Simulation summary

compound	space group	theory	result
Ba2EuTaO6	R-3, rhombohedral	DFT (r2SCAN)	Ba RMS displacement per axis at 0 K 0.039 Å; Eu RMS displacement per axis at 0 K 0.030 Å; Ta RMS displacement per axis at 0 K 0.027 Å; O RMS displacement per axis at 0 K 0.066 Å
CuHg2BSe4	I-4	DFT (r2SCAN)	Cu RMS displacement per axis at 0 K 0.054 Å; Hg RMS displacement per axis at 0 K 0.046 Å; B RMS displacement per axis at 0 K 0.061 Å; Se RMS displacement per axis at 0 K 0.042 Å
CuInHfS4	Imma, orthorhombic	DFT (r2SCAN)	Cu RMS displacement per axis at 0 K 0.051 Å; In RMS displacement per axis at 0 K 0.042 Å; Hf RMS displacement per axis at 0 K 0.036 Å; S RMS displacement per axis at 0 K 0.050 Å
Rb2Al2Si3O10	Fdd2, orthorhombic	DFT (r2SCAN)	Rb RMS displacement per axis at 0 K 0.060 Å; Al RMS displacement per axis at 0 K 0.046 Å; Si RMS displacement per axis at 0 K 0.044 Å; O RMS displacement per axis at 0 K 0.062 Å
Zr4RhZn	P4/mmm, tetragonal	DFT (r2SCAN)	Zr RMS displacement per axis at 0 K 0.037 Å; Rh RMS displacement per axis at 0 K 0.044 Å; Zn RMS displacement per axis at 0 K 0.048 Å
rocksalt sodium bromide	Fm-3m, cubic	r2SCAN+rVV10	Na RMS displacement per axis at 0 K 0.074 Å; Br RMS displacement per axis at 0 K 0.052 Å
GaTaO4 (gallium tantalate)	Pna21, orthorhombic	DFT (r2SCAN)	Ga RMS displacement per axis at 0 K 0.037 Å; Ta RMS displacement per axis at 0 K 0.027 Å; O RMS displacement per axis at 0 K 0.052 Å
SrGa2P2	R-3m	DFT (r2SCAN)	Sr RMS displacement per axis at 0 K 0.042 Å; Ga RMS displacement per axis at 0 K 0.043 Å; P RMS displacement per axis at 0 K 0.049 Å
NiPtHfO6	P42nm	r2SCAN+U	Ni RMS displacement per axis at 0 K 0.038 Å; Pt RMS displacement per axis at 0 K 0.025 Å; Hf RMS displacement per axis at 0 K 0.031 Å; O RMS displacement per axis at 0 K 0.055 Å
MnZrS3	P21/m, monoclinic	DFT (r2SCAN)	Mn RMS displacement per axis at 0 K 0.050 Å; Zr RMS displacement per axis at 0 K 0.036 Å; S RMS displacement per axis at 0 K 0.049 Å
CoAl2O4 (cobalt aluminate)	Fd-3m, cubic	r2SCAN+U	Co RMS displacement per axis at 0 K 0.038 Å; Al RMS displacement per axis at 0 K 0.042 Å; O RMS displacement per axis at 0 K 0.049 Å
Sr2CuGaO3S	P4/nmm, tetragonal	DFT (r2SCAN)	Sr RMS displacement per axis at 0 K 0.039 Å; Cu RMS displacement per axis at 0 K 0.055 Å; Ga RMS displacement per axis at 0 K 0.036 Å; O RMS displacement per axis at 0 K 0.059 Å; S RMS displacement per axis at 0 K 0.051 Å